HISS run on lanthanum orthoantimonate (001) in C2/c, 6.1 Å film finished: calculated minimum direct energy gap = 4.640 eV
PBEsol run on HfCuNS (112̄0) in R3̄m, 3.6 Å film finished: calculated minimum direct energy gap = 0.800 eV
PBEsol run on AlAuScLi (110) in F4̄3m, 4.5 Å film (remark: doubtful: the gap is so narrow that the bands may be crossed or inverted) finished: calculated minimum direct energy gap = 0.046 eV
HSEsol+SOC run on BaAl2S4 in I422 finished: calculated minimum direct energy gap = 4.798 eV [lab value: BaAl2S4 (cubic, Pa-3): band gap 4.1 eV]
HISS run on SrSbS2I in P21/m, (010) surface, 15.7 Å film finished: calculated minimum direct energy gap = 2.919 eV
HISS run on KTlCdSnTe4 in I222, (010) surface, 8.4 Å film finished: calculated minimum direct energy gap = 2.464 eV
PBEsol run on ZnCsAs (112̄0) in P6̄m2, 6.3 Å film finished: calculated minimum direct energy gap = 1.153 eV
r2SCAN run on CdPb₃S₂Se₂ in R3̄m finished: calculated minimum direct energy gap = 0.941 eV